Simulation summary

amorphous-phase InGaZnO₄, O atom (bonded to 1 In, 1 Ga and 1 Zn; 3.49 Å from the defect) at an O vacancy holding one H (charge +1; as H on metal; the missing O was bonded to 1 Ga and 2 Zn; nearest metals Zn at 1.8 Å, Zn at 2.6 Å, Ga at 3.5 Å, Zn at 3.6 Å and Zn at 3.6 Å)
functional: DFT (r2SCAN)
remark: such values missed their lab check; a learned potential made the glass; includes a lasting rearrangement of the glass
¹⁷O quadrupole coupling constant (C_Q): 5.04 MHz
quadrupolar asymmetry parameter ηQ: 0.39

α-cristobalite SiO₂(101) surface with 4.9 single silanols/nm², etch step (*O)3SiF + COF2(g) → (*O)2SiF2 + *OCOF (COF2 breaking the Si-O back bond), simulation cell of 1.63 nm²
functional: r2SCAN+rVV10
remark: charges from the smooth valence density
combined Bader charge at the saddle point of the atoms originally in the gas phase: -0.31 e
total Bader charge of the gas-derived atoms in the adsorbed product state: -0.28 e